Calculated properties

Rb4AlIn2GaAs4O2 [P1] | HSE06 | energy of mixing from Rb2InGaAs2O and Rb2AlInAs2O in the Cm structure 0.633 meV/atom